Q: What does r2SCAN meta-GGA give for a two-dimensional (2D) nanosheet of SnZrS₄?
A: The electron affinity is 6.24 eV.

Q: What does LDA+U give for TiSnPb₂O₆ (space group P4/mmm)?
A: The calculated minimum direct energy gap is 1.873 eV.

Task: estimate the DFT (PBEsol) result for cubic potassium hexafluoromanganate.
Answer: density ρ 3.043 g/cc, mean nearest-neighbour distance 2.056 Å, length of lattice vector a 8.141 Å and mean K-site bond distance (CN = 12) 2.886 Å
Experimentally, K2MnF6 (Fm-3m) has a density of 2.891 g/cm³ (cubic, K2PtCl6 type, X-ray diffraction) and a = 8.28 Å (cubic, K2PtCl6 type, X-ray diffraction).

Q: What does LAK give for Mg5Al (space group P2/m) (remark: doubtful: it includes the strain energy of another functional's geometry)?
A: The enthalpy of formation is 0.03 eV/atom.